Computed values

Formula & System & Theory & Remark & Result \\
\hline
Si(100)-(2×1), with one Cl on each dimer atom & etch step (*Si)2(*SiCl)SnCl + Cl(g) → Sn-Cl-Si, with the radical bridging the two atoms whose bond has parted (Cl• breaking the Sn-Si back bond, from the Sn side; Sn in place of the reacting Si atom), 1.18 nm² cell & RPBE//r2SCAN+rVV10 & not checked against measurements; without the halogen atom's spin-orbit coupling & adsorption energy before reaction (negative if bound) -0.17 eV \\
clean Ge(001)-(2×1) surface & reaction Si3H8(g) → Si3H7* + H* (dissociative adsorption) at neighbouring atoms of two dimers in one row (bare Ge and bare Ge), 2.56 nm² simulation cell & rev-vdW-DF2//r2SCAN+rVV10 & not checked against measurements & adsorption energy before reaction (negative if bound) -0.60 eV; reaction energy (from the separated reactants to the product) -1.38 eV \\
α-cristobalite SiO$_{2}$(101) with a single-silanol surface concentration of 4.9 × 10¹⁴ cm⁻² & reaction O-BH2* + NH3 → O-BH(NH2)* + H2 (co-reactant's ligand exchange; following O-H* + BH3 → O-BH2* + H2; the grafted B is bonded to one O of the surface), computational cell spanning 1.63 nm^2 & r2SCAN+rVV10 & not checked against measurements & adsorption energy before reaction (negative if bound) -1.34 eV; reaction energy (from the separated reactants to the separated products) -1.36 eV; reaction energy (from the separated reactants to the adsorbed products, before desorption) -1.39 eV; desorption energy of the gaseous product 0.04 eV \\